Ti8In in I4/mmm
functional: PBEsol
c33: 133.6 GPa
c44: 88.25 GPa
ν_VRH: 0.314
longitudinal wave speed cL in a polycrystal: 5.790 km/s
transverse acoustic velocity vT in polycrystalline form: 3.014 km/s
Debye temperature from elastic constants: 389.7 K